DFT results

| crystal | space group | system | method | remark | result |
|---|---|---|---|---|---|
| bixbyite indium oxide | Ia-3, no. 206 | carbon–hydrogen complex (C_O–H_i), net magnetization 1 μB (q = +2), 0 μB (q = +1) | HISS | it has rearranged away from the named sites; one charge is never the lowest (negative U); this method missed its lab check | transition level above valence band (+2/+1) 2.65 eV; transition level below conduction band (+2/+1) 0.89 eV |
| Ta on W's site in free-standing monolayer WSe2 (2H) under 4% biaxial tension | - | - | r²SCAN+rVV10 | such values missed their lab check | transition level above valence band (+1/0) -0.26 eV; transition level below conduction band (+1/0) 1.37 eV; transition level relative to the vacuum level (+1/0) -5.66 eV; transition level above valence band (0/-1) 0.46 eV; transition level below conduction band (0/-1) 0.66 eV; transition level relative to the vacuum level (0/-1) -4.95 eV |
| wurtzite gallium nitride | - | germanium–nitrogen complex (Ge_Ga–N_i), minimum-energy configuration at every charge state | DFT (r2SCAN) | the pair may not be bound; not checked against measurements | transition level above valence band (+2/+1) 0.64 eV; pressure coefficient of the transition level's height above the valence band (+2/+1) -11 meV/GPa; pressure coefficient of the transition level's depth below the conduction band (+2/+1) 47 meV/GPa |
| interstitial nickel impurity in amorphous hydrogenated carbon (a-C:H, 36% H) | - | average of the lowest-energy sites of the cells | DD-PBE0 on r²SCAN geometries | not checked against measurements; the glass is a bond-switching model; charge or spin leaves the guest in some cells; an electronic state is unsure; inside a band | transition level above valence band (+2/+1) -1.00 eV |
| zinc-blende BP | F-43m | Mn on B's site | hybrid DFT (HSE06) | less sure for a partly filled d or f shell; this method missed its lab check | transition level above valence band (+1/0) 0.27 eV; transition level below conduction band (+1/0) 1.69 eV; transition level above valence band (0/-1) 1.61 eV; transition level below conduction band (0/-1) 0.35 eV |
| ferroelectric orthorhombic hafnium oxide | - | nitrogen substitutional on oxygen (N_O), O site in a shell of 3 Hf, mean radius 2.10 Å, charge states +1 and 0 with net moments of 0 μB and 1 μB respectively | HISS | this method missed its lab check | transition level above valence band (+1/0) 2.23 eV; transition level below conduction band (+1/0) 4.74 eV |
| sapphire (alumina) | - | yttrium–vacancy complex (Y_Al–V_O), total magnetization (μB): 0 for q = +2, 1 for q = +1, metastable minimum for q = +2 | hybrid DFT (HSE06) | - | transition level above valence band (+2/+1) 3.29 eV; transition level below conduction band (+2/+1) 4.82 eV |
| monoclinic zirconia | P2_1/c, no. 14 | arsenic substitutional on oxygen (As_O), 3-fold Zr-coordinated O site, mean distance 2.09 Å, total magnetic moment 1 μB for q = +6 and 0 μB for q = +5, metastable configuration for q = +5 | DFT (r2SCAN) | it has rearranged away from the named sites; one charge is never the lowest (negative U); an unsure charge correction; this method missed its lab check | transition level above valence band (+6/+5) 0.38 eV; transition level below conduction band (+6/+5) 3.77 eV |